DFT results

beta-Si₃N₄, N-on-Si antisite, charge -2, spin 1/2, about C1 symmetry, nucleus: N with 2 Si at 1.61 to 1.62 Å, 2.58 Å from the atom with the most spin | hybrid DFT (HSE06) | smallest-magnitude principal value of the ¹⁴N hyperfine tensor 4.78 MHz | intermediate-magnitude principal value of the ¹⁴N hyperfine tensor 4.84 MHz | ¹⁴N HFC tensor principal value of greatest magnitude 9.35 MHz | core contribution to A_iso(¹⁴N) -1.18 MHz
amorphous Ga-Zn oxide (Ga:Zn = 1:2), O atom (bonded to 1 Ga and 3 Zn; 3.26 Å from the defect) at an O vacancy holding two H (charge +2; as one H on metal and a hydroxyl; the missing O was bonded to 2 Ga and 1 Zn; nearest metals Ga at 1.8 Å, Ga at 1.9 Å, Zn at 2.3 Å, Zn at 2.7 Å and Zn at 3.6 Å) | LAK on r²SCAN geometries (remark: such values missed their lab check; a learned potential made the glass) | ¹⁷O quadrupolar coupling constant C_Q 1.69 MHz
bare α-Al2O3(0001), surface O atom (bonded to 3 Al, and to Si of the adsorbate; 0.1 Å below the adsorbate-free surface's top heavy atom; one of 3 alike) beside reacted SiF2 (split into Si (on O) and 2 × F (on Al)), coverage 0.73 per nm² | r²SCAN ΔSCF on r²SCAN+rVV10 geometries (remark: its lab check passed, but had no case like this; other products may be lower) | O 1s binding energy (referenced to the vacuum level of the adsorbate-free surface, calibrated to one measured line) 536.38 eV | binding energy offset of the oxygen 1s photoemission peak from the substrate's own peak 1.04 eV | ΔBE_initial(O 1s) vs. substrate peak 0.96 eV | final-state (screening) contribution to the O 1s binding energy shift from the substrate line 0.08 eV
the gas-phase dissociative electron attachment e⁻ + 1-C6H12 → CH2CHCH2CH2CH2⁻ + CH3, parent molecule: 1-hexene | ωB97M-V//ωB97X-D3(BJ) (remark: not checked against measurements) | minimum energy thermochemically required for the reaction at 0 K 3.68 eV
diamond cubic Si, Ru at an interstitial site, charge +1, spin 1/2, about D2d symmetry, nucleus: Si with 4 Si at 2.33 to 2.40 Å and 1 Ru at 2.44 Å, 2.44 Å from the atom with the most spin, mean of 4 alike | r²SCAN on HSE06 geometries | spin density integrated over the atom's Voronoi cell 0.065 electrons
gas-phase electron-impact dissociative ionization e + IrOCl₂ → IrOCl⁺ + Cl + 2e | ωB97M-V//ωB97X-D3(BJ) (remark: not checked against measurements) | minimum energy thermochemically required for the reaction at 0 K 13.05 eV
wurtzite GaN co-doped with Zn (4.17% of cation sites) and Hf (4.17% of cation sites), stress-free, one quasi-random Ga44Zn2Hf2N48 cell, single domain | DFT (r2SCAN) (remark: not checked against measurements) | C11 343 GPa | C12 133 GPa | C13 101 GPa | C33 369 GPa | C44 92 GPa
NO-covered Si-terminated NiSi₂(111), 1.15 nm² cell | RPBE//rev-vdW-DF2 (remark: not checked against measurements; the surface itself rearranges; at best metastable in rev-vdW-DF2) | ΔE_ads per adsorbate (mean, 7.8 nm^-2, negative = exothermic) -1.24 eV | ΔE_ads per adsorbate (mean, 8.7 nm^-2, negative = exothermic) -1.21 eV
wurtzite AlN co-doped with 12.5% Mg and 12.5% Zr on the cation sublattice, with the dopants forming complete columns along the c axis, stress-free, Al36Mg6Zr6N48 cell | hybrid DFT (HSE06) (remark: this method missed its lab check) | calculated band gap (counting any defect levels) 4.5 eV
gas-phase reaction SiH2Br2 + H2O → SiHBr2(OH) + H2 | PBE0-D3(BJ) (remark: not checked against measurements; the barrier from the reactants' complex may be much higher) | HTS − ΣH(separated reactants) at 298 K, one step 124.3 kJ mol⁻¹ | activation entropy ΔS‡ at 298 K and 1 bar, elementary step, referenced to the isolated reactants -143 J/(mol K)
the 180° domain wall on (10-10) in wurtzite Al0.667Sc0.167Ga0.167N, the zigzag inversion boundary IDB*, one random arrangement of 216 sites | r²SCAN+rVV10 | Al mean bond length (domain interior) 1.901 Å | Sc mean bond length (domain interior) 2.060 Å | Ga mean bond length (domain interior) 1.956 Å | average bond length of Al at the domain wall 1.895 Å | average bond length of Sc at the domain wall 2.065 Å | average bond length of Ga at the domain wall 1.949 Å
AlP (aluminum phosphide) [No. 216], 60° perfect dislocation, Burgers vector 1/2⟨110⟩, line along ⟨110⟩, glide plane (111), core structure: glide set, with a 5/7 ring and a single period, dipole array with cores 19 Å apart | DFT (r2SCAN) (remark: not checked against measurements) | min. bond angle (Al core) 93 degrees | max. bond angle, Al dislocation core 141 degrees | lowest Voronoi volume change per atom with respect to the bulk, Al core -6.6 % | upper limit of the per-atom Voronoi volume change with respect to the perfect crystal, Al core 20.8 %
In-Ga-Zn oxide (amorphous, 4:2:3 metal atomic ratio), O atom (bonded to 3 In; 3.87 Å from the defect) at interstitial H (charge -1; as H on metal; nearest metals In at 1.7 Å, In at 2.4 Å, In at 3.1 Å, Zn at 3.3 Å and Zn at 3.6 Å) | DFT (r2SCAN) (remark: not checked against measurements; a learned potential made the glass; usually not the lowest form at this charge; without the cell's charged background, about 0.2 eV higher per unit of positive charge; with the core hole its sign may differ) | initial-state O 1s core-level shift (CLS) from the mean O binding energy in the defect-free film -0.20 eV | initial-state chemical shift of the O 1s XPS binding energy from the same atom's defect-free value 0.03 eV
(010) surface of β-Ga₂O₃, hydroxylated with 5.8 terminal and 5.8 bridging OH groups per nm², following replacement of 8.7 of these groups per nm² with bromine atoms, reaction OH(surface) + 1/2 Br2(g) → Br(surface) + 1/2 O2(g) + 1/2 H2(g), 1.37 nm² cell | RPBE//r²SCAN+rVV10 (remark: not checked against measurements; a rebuilt layer, which a real surface needn't reach) | mean reaction energy between zero coverage and this coverage 1.65 eV
baddeleyite-type HfO₂, Hf vacancy, net spin 0 μB at charge -2 and 1 μB at charge -3, in a metastable form at charge -2 | HSE06 + one-dimensional multiphonon theory (remark: one charge is never the lowest (negative U); the carrier changes its orbital on the way; one vibration describes it poorly; the host also self-traps holes; other routes probably dominate; such values missed their lab check badly, and real capture can be far faster) | direct NMP hole capture cross section, 300 K, charge state -3 2.2e-16 cm² | direct NMP hole capture cross section, 150 K, charge state -3 3.9e-17 cm² | direct NMP hole capture cross section, 450 K, charge state -3 4.6e-16 cm² | direct multiphonon rate coefficient for hole capture at T = 300 K into the defect with initial charge q = -3 1.5e-09 cm³/s | Ea of the hole-capture cross-section σp(T) around 300 K (initial charge state q = -3) 0.06 eV
amorphous InGaZnO4, O atom (of a hydroxyl; neighbours Zn at 1.99 Å (which has 4 O), In at 2.18 Å (6 O), Zn at 2.31 Å (5 O); H at 0.978 Å; 0.98 Å from the defect) at interstitial H (charge +1; as a hydroxyl; nearest metals Zn at 2.3 Å, In at 2.5 Å, Zn at 2.6 Å, Ga at 2.6 Å and Zn at 2.8 Å) | HSE06 ΔSCF on r²SCAN geometries (remark: a learned potential made the glass; without the cell's charged background, about 0.2 eV higher per unit of positive charge) | O 1s BE shift vs. mean O BE of the defect-free film 1.27 eV
the reaction Ta(CH3)Cl* → TaCl* + CH3* on N-terminated ε-TaN(10-11) | rev-vdW-DF2 (remark: this method puts whole depositions too far uphill) | energy of reaction with all species adsorbed separately 0.09 eV
W substituting for Zr in free-standing monolayer 1T-ZrS₂ | r²SCAN+rVV10 with spin–orbit coupling (remark: such values missed their lab check) | charge-state transition level (2+/+) referenced to the VBM 0.23 eV | charge-state transition level (2+/+) under the CBM 1.26 eV | (+2/+1) charge transition level relative to the vacuum level -6.53 eV | charge-state transition level (+/0) referenced to the VBM 0.68 eV | charge-state transition level (+/0) under the CBM 0.81 eV | (+1/0) charge transition level relative to the vacuum level -6.07 eV
gaseous SiH2(SiMe3), name: dihydrido(trimethylsilyl)silicon | ωB97X-D3(BJ) | distance from central Si to ligand H 1.493 Å | r(Si-Si) 2.326 Å | H-Si-H angle (at the central atom) 108 degrees | H-Si-Si angle (at the central atom) 115 degrees
the reaction MoO(NH)Cl2* → MoONCl2* + H* on Mo/N-terminated β-Mo2N(001) | rev-vdW-DF2 | N–H distance in the transition state, breaking bond 1.44 Å | magnitude of the imaginary vibrational wavenumber at the saddle point, slab kept rigid 1371 cm^-1 | net Bader charge of the adsorbate at the transition state -1.68 e | zero-point vibrational energy correction to the forward reaction barrier -0.16 eV
In-Ga-Zn oxide (amorphous, 5:1:3 metal atomic ratio), Ga atom (bonded to 4 O; 3.62 Å from the defect) at interstitial H (charge -1; as H on metal; nearest metals Zn at 1.7 Å, Zn at 1.8 Å, Zn at 1.9 Å, In at 3.3 Å and In at 3.3 Å) | LAK on r²SCAN geometries (remark: such values missed their lab check; a learned potential made the glass; usually not the lowest form at this charge) | C_Q (e²qQ/h) of ⁷¹Ga -9.7 MHz
bare Mo(110) substrate, ordered monolayer of the thiol C11H24S (R-SH → RS* + ½ H2, R = undecyl), 4.77 molecules per nm², 1 per cell | r²SCAN+rVV10 on rev-vdW-DF2 geometries (remark: this kind of calculation missed its lab check; such changes were mostly too negative) | ΔΦ -2.21 eV
fluorinated monoclinic HfO₂(-111) surface at a F coverage of 18.3 nm⁻², reaction Hf* + 4 F* + 3 HNMe2(g) → Hf vacancy + HfF(NMe2)3(g) + 3 HF(g) at a top Hf atom (originally bonded to already come out onto the surface, 6.3 Å from its site, and has 6 F), in a rebuilt form of the surface, 1.31 nm² cell | r²SCAN+rVV10 (remark: this method missed its lab check on which materials etch; the surface has many rebuilt forms, and lower ones may exist; the surface is metastable, as it has a lower form) | ΔE_overall per atom removed 6.30 eV
the gas-phase dissociative ionization e⁻ + RhCp(PMe3) → Rh(PMe3)⁺ + Cp + 2 e⁻ | r²SCAN-D4//ωB97X-D3(BJ) (remark: not checked against measurements; a ground state's spin is unsure) | minimum energy thermochemically required for the reaction at 0 K 9.14 eV
adsorbate-free Ru(0001), C atom (in CH3; bonded to 3 H, and to 3 Ru of the surface) of reacted SiMe3(OEt) (split into C4H11OSi (on Ru) and CH3 (on Ru)), coverage 0.99 per nm² | PBEsol ΔSCF on r²SCAN+rVV10 geometries (remark: its lab check passed, but had no case like this; other products may be lower) | C 1s core-electron binding energy (CEBE) from EF on a scale anchored to one measured line 284.20 eV
loss of a C atom from CH₂C* to the Co/Si-terminated CoSi(100) surface, leaving CH₂* + C* | r²SCAN+rVV10//rev-vdW-DF2 (remark: the same calculation in rev-vdW-DF2 missed its lab check; the slab's lower magnetic state isn't used) | activation energy from the adsorbed reactant 1.91 eV
InP (F-43m) with Ge on 3.7% of the P sites (7.3×10²⁰ cm⁻³), periodic array of neutral dopants, at the undoped r2SCAN+rVV10 lattice, no spin-orbit coupling | TASK on r²SCAN geometries (remark: not checked against measurements) | distance of EF below the VB edge (undoped host, equal number of holes, jellium countercharge) 0.204 eV
the gas-phase ion-pair formation e⁻ + IrCl(PF3) → IrCl⁺ + PF3⁻ + e⁻ | CCSD(T)//ωB97X-D3(BJ) (remark: not checked against measurements) | minimum energy thermochemically required for the reaction at 0 K 11.91 eV
step from cyclo[C(CHCH)CHCHCHCH]* and O* (initial state) to cyclo[C(CHC)CHCHCHCH]* and OH* (final state) on the Co(0001) facet | harmonic transition-state theory on RPBE//rev-vdW-DF2 (remark: close to its periodic image, so may depend on the cell's size) | log10 of the forward rate constant in s⁻¹ at 200 °C, per site at unit coverages -0.3 | log10 of the forward rate constant in s⁻¹ at 300 °C, per site at unit coverages 2.1 | log10 of the forward rate constant in s⁻¹ at 400 °C, per site at unit coverages 3.7 | log10 kb (s⁻¹ per site, unit coverages) at 300 °C 4.2
c-BN, complex of a N vacancy and H at an interstitial site, charge 0, atom: N with 4 B at 1.52 to 1.56 Å, 2.1 Å from the defect | HSE06 ΔSCF on r²SCAN geometries (remark: such values missed their lab check) | N 1s core-level shift relative to the perfect crystal -0.27 eV
insertion reaction ZnCl₂ + SiH₂ → Zn(SiH₂Cl)Cl in the gas phase | CCSD(T)//ωB97X-D3(BJ) | heat of reaction ΔH at 298 K -214.5 kJ mol⁻¹
Si₀.₇₅Ge₀.₂₅ (001) 2x1, clean, fully strained to Si, in-plane strain −1.0%, reaction P (adatom) + Si (top layer) → P (top layer) + Si (adatom) (an adatom's exchange into the top layer), 2.36 nm² cell | r²SCAN+rVV10 (remark: not checked against measurements; one random arrangement of the alloy) | ΔrE 0.22 eV | ΔE_rxn, product at the best site found 0.17 eV